TaNiPt (C2/m), superlattice with a 2 + 2 repeat by r2SCAN meta-GGA → ΔE_f -0.5 eV atom⁻¹
Cu2CrSbTe4 (R-3m), superlattice with a 2 + 2 repeat by PBEsol+DMFT → largest screened d-shell local moment in the paramagnetic phase 3.547 μ_B, largest unscreened (instantaneous) d-shell local moment 3.726 μ_B
HfSnPb (Amm2), superlattice with a 1 + 1 repeat by rMS-RPBEl (remark: doubtful: it includes the strain energy of another functional's geometry) → ΔE_f -0.1 eV atom⁻¹
IrIn4 (Fmmm) by PET-MAD-S 1.6 (machine-learned potential) → B_0 74 GPa
LuBiO4 (C2/c) by HSE06 hybrid DFT → cell length a 7.185 angstrom, unit cell dimension b 11.01 angstrom, unit cell dimension c 5.186 angstrom, density 9.759 g/cc, lattice parameter β (conventional cell) 132.0 deg
iron dichloride, ultrathin sheet, parallel-stacked bilayer with Cl directly above non-interfacial Cl by r²SCAN+rVV10 → DOS near E_F (about ±0.2 eV) 0.720 states/eV per atom, spin polarization around the Fermi energy -100 %, largest single-site spin moment (m_max) 3.610 μ_B, interlayer binding energy of the bilayer 0.213 J/m²
HfZrCuAgSn4 (Pmm2), superlattice with a 1 + 1 repeat by DFT (PBEsol) → DOS near E_F (about ±0.4 eV) 0.427 states/eV per atom
MgZnO2 (P3m1), superlattice with a 2 + 2 repeat by DFT (PBEsol) → mean atomic volume 12 A^3/atom
Ni3GaTe2, ultrathin sheet, 180°-twisted bilayer, Te-on-Ga stacking by HSE06+D3(BJ) → theoretical band gap 0.0 eV
Ti3SnN (Cmcm) by SevenNet-0 (machine-learned potential) → G_VRH 44.13 GPa, isotropic Young's modulus in the Voigt–Reuss–Hill (VRH) scheme 119.5 GPa, maximum zone-centre vibrational frequency of the computational cell 469.9 cm^-1, Poisson's ratio (Voigt–Reuss–Hill average) 0.354, longitudinal wave velocity of the polycrystalline aggregate 5.704 km/s, shear sound speed (polycrystalline) 2.709 km/s
MnVRh2 (P4/mmm), superlattice with a 4 + 4 repeat by DFT (PBEsol) → density 9.894 g/cc, nearest-neighbor distance averaged over all atoms 2.606 angstrom, cell length a 2.719 angstrom, unit cell dimension c 28.30 angstrom, average nearest-neighbor distance around V (CN = 12) 2.657 angstrom, average nearest-neighbor distance around Mn (CN = 12) 2.639 angstrom
CrCoCuIn (P4/nmm), superlattice with a 1 + 1 repeat by WC → theoretical band gap 0.0 eV
TaVIr2 (P4/mmm), superlattice with a 3 + 3 repeat by DFT (PBEsol) → mean atomic volume 15 A^3/atom
D022 niobium trialuminide by HSE06 hybrid DFT → ΔE_f -0.5 eV atom⁻¹
rock-salt PbSe (Fm-3m) by DFT-LDA → theoretical band gap 0.0 eV; vs expt.: band gap = 0.26 eV (NaCl type, at L)
NdPt2Si2 (I4/mmm) by r2SCAN meta-GGA (remark: doubtful: the cell isn't fully relaxed) → DOS near E_F (about ±0.4 eV) 1.135 states/eV per atom, spin polarization around the Fermi energy 46.66 %, largest single-site spin moment (m_max) 2.968 μ_B